Calculations on orthorhombic FeCoNi₆ (No. 63) (biaxial ε_∥ = +1%, (010) plane) with r2SCAN yield a net moment of 1.17 μB per atom.
Calculations on trigonal CrMo₄Ni (No. 156) with PBEsol yield a net moment of 0.03 μB per atom.
With PBEsol, we obtain for tetragonal Sn₂CrTe₂F₂ (No. 115) (remark: not the ground state) a net moment of 0.00 μB per atom.
With r2SCAN, we obtain for tetragonal Co₂PdGeSi₂ (No. 123) (under an applied pressure of 6 GPa) a net moment of 0.25 μB per atom.
Calculations on tetragonal FeIr₂Al₄ (No. 139) (same cell size and shape as FeCo₂Al₄) with PBEsol+SOC yield a net moment of 0.00 μB per atom.
With HSE06, we obtain for rhombohedral ZnRhF₆ (No. 148) a net moment of 0.12 μB per atom.
With PBEsol, we obtain for hexagonal CeZnIn (No. 194) (remark: doubtful) a net moment of 0.26 μB per atom.
With HSE06, we obtain for orthorhombic MnFe₃Co₃ (No. 42) (+2.4% uniaxial deformation along [010], cell otherwise fixed) a net moment of 2.64 μB per atom.
With LDA, we obtain for IrNi7 (Fm-3m) (+3% uniaxial strain along [001]) a net moment of 0.41 μB per atom.
With BEEF-vdW, we obtain for tetragonal MnFeIr₂Co₂Pb₂ (No. 115) (same cell size and shape as MnFeIr₂Co₂Ga₂) a net moment of 1.25 μB per atom.
With PBEsol+SOC, we obtain for tetragonal NpRh₂Ge₂ (No. 139) a net moment of 0.71 μB per atom.
With LDA, we obtain for Li2NiO2 (P-3m1) (spins 120° spiral) a net moment of 0.00 μB per atom.